Simulation summary

Crystal  Space group  Case  Functional  Remark  Result
Ca$_4$Al$_2$N  No. 141  -  PBEsol  -  DOS within ~0.4 eV of E$_F$ 0.382 states/eV per atom; arithmetic mean of the Voigt and Reuss shear moduli 35.87 GPa; E$_{VRH}$ 86.54 GPa; elastic modulus C$_{11}$ 94.34 GPa; elastic modulus C$_{12}$ 32.85 GPa; elastic modulus C$_{13}$ 28.66 GPa
LaRhGa$_5$  No. 123  neutral B at an interstitial site, 28 atoms per supercell  r2SCAN+SOC  -  DOS within ~0.4 eV of E$_F$ 0.338 states/eV per atom
kotulskite (PdTe)  P63/mmc  Bi substituting for Pd, 4.17% Bi  MS1  doubtful  DOS within ~0.4 eV of E$_F$ 0.473 states/eV per atom
Ca6As3O2  I4/mmm  neutral Ca interstitial, 33-atom cell  HSE06  -  DOS within ~0.4 eV of E$_F$ 0.310 states/eV per atom